{"compound": "bare monoclinic HfO2(001)", "system": "surface Hf atom (bonded to 6 O; 0.8 Å below the adsorbate-free surface's top heavy atom) beside intact adsorbed iPrOH, coverage 0.95 per nm²", "method": "PBEsol ΔSCF on r2SCAN+rVV10 geometries", "remark": "its lab check passed, but had no case like this; the surface is metastable, as it has a lower form; its calibration, in a metal, may not carry over; at best metastable, as a reacted form is lower; a bond of the surface opens; less sure for a transition metal in a compound", "Hf 4f7/2 BE (vs. E_vac of the adsorbate-free surface, one-point calibration to experiment) [eV]": 21.60}